{"formula": "model 4 of SiO₂ on polar 4H-SiC surfaces", "case": "regular C-C bond (charge +2; 1.2 Å into the 4H-SiC from the interface at the Si face (0001) of 4H-SiC; nearest its centre are C at 0.8 Å, C at 0.8 Å and C at 2.0 Å) in a stack", "xc": "PBEsol on HSE06 geometries", "remark": "atoms' shifts narrowly missed their lab check; one small model of the interface; a bond of the stack has broken", "initial-state C 1s binding-energy shift caused by the defect (one atom 0.8 Å from the defect's centre, the lower in value of 2 sorts there) [eV]": 1.53, "initial-state C 1s binding-energy shift caused by the defect (one atom 0.8 Å from the defect's centre, the higher in value of 2 sorts there) [eV]": 2.30, "initial-state C 1s binding-energy shift caused by the defect (mean over 2 atoms 2.0 Å from the defect's centre) [eV]": 1.33, "initial-state Si 2p binding-energy shift caused by the defect (one atom 2.3 Å from the defect's centre) [eV]": 1.14, "initial-state Si 2p binding-energy shift caused by the defect (one atom 2.4 Å from the defect's centre) [eV]": 1.61, "initial-state Si 2p binding-energy shift caused by the defect (one atom 2.5 Å from the defect's centre) [eV]": 0.98}